Computed values

Formula; Space group; Theory; Result
Tl₂BeSnTe₄; I4̄2m; r2SCAN+rVV10; "electron mass m* in the basal (ab) plane 0.32 m0; electron effective mass along c 0.33 m0"
TlCrGe2Br8; P-3; r2SCAN+U+rVV10; "electron mass m* in the basal (ab) plane 1.7 m0; electron effective mass along c 8.1 m0"
K3In4Br8; C2/m; r2SCAN+rVV10; "me* (10° from c*) 4.2 m0; conduction-band effective mass along b 4.2 m0; electron m* at 10° relative to the a axis 6.3 m0"
Gd₄VO₄Se₄; C2/m; r²SCAN; "conduction-band effective mass along b 7.0 m0; electron m* at 5° relative to the c axis 16 m0"
MgFe₂NbO₆; P1; r2SCAN+U; "electron m* at 21° relative to the a axis 5.8 m0; conduction-band effective mass at 11° to the b direction 6.8 m0; me* (8° from c*) 18 m0"
Pb₃(SeO₃)₂Cl₂; C2/c; r²SCAN; "effective electron mass at 21° to the [101̄] direction 0.60 m0; effective electron mass m*e (⊥ to that direction) 0.43 m0"
CsMnGe2Br8; P-1; r2SCAN+U+rVV10; "electron m* at 9° relative to the a axis 0.93 m0; electron effective mass at 10° from the normal to the ac plane 3.2 m0"
Na₂ThBr₆; Pnnm; r2SCAN+rVV10; electron mass parallel to the a-axis 41 m0
NaO₂; Pbca; r²SCAN; "electron effective mass along c 1.5 m0; electron mass parallel to the a-axis 2.9 m0; conduction-band effective mass along b 7.2 m0"
YTaON2; Pnma; r²SCAN; "electron mass parallel to the a-axis 0.22 m0; electron effective mass along c 0.45 m0; conduction-band effective mass along b 1.1 m0"
CuCd(SeO3)2; P21/c; r²SCAN; conduction-band effective mass along b 25 m0
Na₃PdCr₂Se₆; C2/m; r²SCAN; "electron m* at 2° relative to the a axis 0.88 m0; conduction-band effective mass along b 0.98 m0; me* (2° from c*) 1.6 m0"
NiRhSe₆; P1̄; r²SCAN; "electron m* at 11° relative to the c axis 1.2 m0; conduction-band effective mass at 21° to the b direction 2.5 m0; me* at 21° from the (100) plane normal 3.5 m0"
Rb₂AgCdF₆; I4/mmm; r²SCAN; electron mass m* in the basal (ab) plane 2.0 m0
TlIn₂PuI₆; R3; r2SCAN+rVV10; "electron mass m* in the basal (ab) plane 32 m0; electron effective mass along c 26 m0"
C₂₁H₄₀N₈O₁₁; P1; r2SCAN+rVV10; electron effective mass at 5° from the normal to the ac plane 32 m0
La₄Zr₃O₁₂; P1̄; r²SCAN; "conduction-band effective mass at 20° to the b direction 1.5 m0; effective electron mass at 10° to the [011] direction 2.3 m0; electron m* at 5° relative to the a axis 16 m0"
Na₄Y₃MoO₈; R3̄m; r2SCAN+U; "electron mass m* in the basal (ab) plane 1.1 m0; electron effective mass along c 2.1 m0"
Ba6N3Br2Cl; P-3m1; r2SCAN+rVV10; "electron mass m* in the basal (ab) plane 0.54 m0; electron effective mass along c 0.77 m0"
Cs2Li4SbAs; Pmm2; r2SCAN+rVV10; "conduction-band effective mass along b 0.25 m0; electron effective mass along c 0.27 m0; electron mass parallel to the a-axis 0.40 m0"
Cs₂NbCl₄F₂; I4/mmm; r2SCAN+rVV10; "electron mass m* in the basal (ab) plane 24 m0; electron effective mass along c 13 m0"
Mg₂Si₂AsP₃; C2; r²SCAN; "conduction-band effective mass along b 0.35 m0; electron m* at 3° relative to the c axis 0.35 m0; me* at 3° from the (100) plane normal 0.39 m0"
LiPd₂S₃; R3̄m; r2SCAN+rVV10; "electron mass m* in the basal (ab) plane 0.36 m0; electron effective mass along c 0.31 m0"
C6H5O2N; P-1; r2SCAN+rVV10; "electron m* at 6° relative to the c axis 1.7 m0; electron effective mass at 23° from the normal to the ac plane 6.1 m0"
NaBiGeS₃; P2₁/m; r2SCAN+rVV10; "conduction-band effective mass along b 0.19 m0; effective electron mass at 4° to the [101] direction 0.72 m0; effective electron mass at 22° to the [101̄] direction 2.0 m0"
Zn₂(SeO₃)Cl₂; P2₁/c; r2SCAN+rVV10; "effective electron mass at 20° to the [101̄] direction 1.4 m0; conduction-band effective mass along b 2.1 m0; effective electron mass at 20° to the [101] direction 6.0 m0"
C₁₄H₂₆N₂O₈; C2; r2SCAN+rVV10; electron effective mass along c 3.2 m0
C₁₆H₁₅FN₄O; P1̄; r2SCAN+rVV10; "effective electron mass at 4° to the [11̄0] direction 2.2 m0; me* (11° from c*) 12 m0; effective electron mass at 12° to the [110] direction 35 m0"
RbAgBiF₅; C2/c; r²SCAN; "conduction-band effective mass along b 0.87 m0; me* (11° from c*) 0.92 m0; electron m* at 11° relative to the a axis 1.3 m0"
Zn₂SiO₄; Pnma; r²SCAN; "conduction-band effective mass along b 0.34 m0; electron effective mass along c 0.34 m0; electron mass parallel to the a-axis 0.36 m0"
Bi₃AsS₃; P2₁/m; r2SCAN+rVV10; "me* (2° from c*) 0.42 m0; effective electron mass m*e (⊥ to that direction) 0.13 m0"
BaAgSeF; P4/nmm; r²SCAN; "electron mass m* in the basal (ab) plane 0.33 m0; electron effective mass along c 0.45 m0"